{"formula": "amorphous SiO2 with 4.1 OH/nm²", "case": "reaction O-H* + O-TiI3* → (O)2TiI2* + HI (later ligand exchange; following O-H* + TiI4 → O-TiI3* + HI; the grafted Ti is bonded to one O and one OH of the surface), 1.45 nm² surface cell", "xc": "HSE06-D3(BJ)//r2SCAN+rVV10", "remark": "not checked against measurements; one patch of a glass that a learned potential made", "energy of reaction to the separated products [eV]": 0.53, "energy change of reaction up to the adsorbed products [eV]": 0.19, "E_des (product) [eV]": 0.35}
{"formula": "reaction Ru(tmm)* → Ru(CH2C(CH)CH2)* + H* on Al/Ru-terminated RuAl(110)", "case": "tmm: trimethylenemethane", "xc": "rev-vdW-DF2", "dTS(C-H), breaking bond [Å]": 1.62, "absolute value of the transition-state imaginary frequency, frozen slab [cm^-1]": 777, "net Bader charge of the adsorbate at the transition state [e]": -1.06, "ZPE(TS) − ZPE(reactant state) [eV]": -0.13}
{"formula": "monoclinic hafnium dioxide", "case": "Ca_Hf-V_O associate, charge +1, spin 1/2, on the O site with 3 Hf at a mean 2.08 Å, about C1 symmetry, nucleus: Hf with 7 O at 2.04 to 2.23 Å, 2.23 Å from the atom with the most spin", "xc": "PBEsol on HSE06 geometries", "remark": "this charge is never the stable one", "Voronoi spin population of the atom [electrons]": -0.010}
{"formula": "the reaction OH* → H* + O* on Al/Cu-terminated η2-CuAl(001) (axes b < c < a)", "xc": "r2SCAN+rVV10//rev-vdW-DF2", "remark": "not checked against measurements", "ΔE_rxn (species adsorbed separately) [eV]": 0.08}
{"formula": "non-crystalline In–Ga–Zn oxide with [In]:[Ga]:[Zn] = 3:2:1", "case": "O atom (bonded to 2 In and 1 Ga; to 2 In and 2 Ga without the defect; 2.15 Å from the defect) at an O vacancy (charge +2; the missing O was bonded to 1 In and 2 Ga; nearest metals In at 2.2 Å, Ga at 2.4 Å, Ga at 3.2 Å, In at 3.7 Å and Ga at 3.8 Å)", "xc": "r2SCAN meta-GGA", "remark": "such values missed their lab check; a learned potential made the glass", "C_Q (e²qQ/h) of ¹⁷O [MHz]": 3.56, "asymmetry ηQ of the quadrupole coupling tensor": 0.18}
{"formula": "zinc blende gallium(III) arsenide", "case": "C_As-V_As associate, charge 0, C1 symmetry, local vibrational mode: the highest of 3, mainly a stretch of Ga-C", "xc": "r2SCAN meta-GGA", "¹²C→¹³C isotope shift of the harmonic frequency for the defect's C atom [cm^-1]": -22.4}
{"formula": "adsorbate-free Ag(111)", "case": "band of the rock of CH3 bonded to Si (mixed with the antisymmetric Si-C stretch of CH3 bonded to Si; the 2nd highest in wavenumber of 3 such; 2 modes per cell) at the reacting site after the step SiMe3(NMe2) → SiMe3* + NMe2*, cell area 1.2 nm²", "xc": "r2SCAN+rVV10", "remark": "such values missed their lab check in r2SCAN+rVV10; the product may have lower forms", "harmonic vibrational frequency (intensity-weighted average) [cm^-1]": 727, "harmonic frequency ω of the deuterated analog (D for H) [cm^-1]": 571}
{"formula": "wurtzite AlN", "sg": "P63mc", "case": "Pt on Al's site, net spin 1 μB at charge -2 and 0 μB at charge -3", "xc": "HISS", "remark": "this method missed its lab check", "(2-/3-) thermodynamic transition level above the valence band edge [eV]": 4.92, "(2-/3-) thermodynamic transition level below the conduction band edge [eV]": 1.70}
{"formula": "amorphous Si3N4 with 4.3 NH2 and 4.3 NH per nm²", "case": "C atom (in a molecule with no bond to the surface; bonded to H, 2 C and Ru; one of 8 alike) of intact adsorbed Ru(EtCp)2, coverage 0.86 per nm²", "xc": "r2SCAN ΔSCF on r2SCAN+rVV10 geometries", "remark": "its lab check passed, but had no case like this; one small patch, and a learned potential made the glass; the surface is metastable, as it has a lower form", "C 1s core-level binding energy (CLBE, from the surface's pre-adsorption vacuum level, aligned to one measured peak) [eV]": 288.92}
{"formula": "MoO2I2* + BH2* → MoO2I* + BH2I* on Mo(111)", "xc": "harmonic transition-state theory on r2SCAN+rVV10//rev-vdW-DF2", "remark": "the same calculation in rev-vdW-DF2 missed its lab check on barriers; a bond is so stretched that an adsorbate may be little more than its pieces; the path's real top is probably higher; only an estimate, as no saddle converged", "log10 of the forward rate constant in s⁻¹ at 200 °C, per site at unit coverages": -28.9, "log10 of the forward rate constant in s⁻¹ at 300 °C, per site at unit coverages": -21.2, "log10 of the forward rate constant in s⁻¹ at 400 °C, per site at unit coverages": -15.8}
{"formula": "nonpolar orthorhombic Pbcn polymorph of Hf0.5Zr0.5O2 at cation fractions of 3.12% Mg and 3.12% W", "case": "no applied stress, one SQS realization with cell contents Hf15Zr15MgWO64", "xc": "r2SCAN meta-GGA", "remark": "not checked against measurements", "short lattice constant of the pseudocubic cell [Å]": 4.931, "intermediate pseudocubic lattice constant [Å]": 5.221, "longest pseudocubic lattice constant [Å]": 5.728}
{"formula": "amorphous form of InGaZnO4", "case": "O atom (bonded to 1 Ga and 3 Zn; 3.43 Å from the defect) at an O vacancy with one H 3.4 Å away (charge -1; as H on metal; the missing O was bonded to 3 In and 1 Ga; the metals nearest to the vacant site are Ga at 1.5 Å, Zn at 1.9 Å, Ga at 2.2 Å, Zn at 3.2 Å and Ga at 3.3 Å)", "xc": "LAK on r2SCAN geometries", "remark": "such values missed their lab check; a learned potential made the glass; metals trap two of the electrons, and in HSE06 such forms are almost never as stable as charge +1", "C_Q (e²qQ/h) of ¹⁷O [MHz]": -2.30}